Within HISS, zinc-blende CoN is found to have a density of states within about 0.2 eV of the Fermi level of 0.613 states/eV per atom and a mean Fermi velocity of 5.688 10⁵ m/s.